Q: What does DFT-r2SCAN give for the interfacial carbon interstitial in coincidence-matched tetragonal WSi₂(110)/3C-SiC(111) with the SiC slab terminated by Si (areal solute density 1/0.71 nm⁻², commensurate 4:9 surface cells, θ = 0.2°, ε(SiC) = -1.7%, -2.5%) (remark: not checked against measurements; an idealized interface, with no sites tried inside the SiC)?
A: The fracture-surface segregation energy of an interstitial solute relative to bulk WSi₂, solute on the WSi₂ side (negative if bound) is -4.71 eV.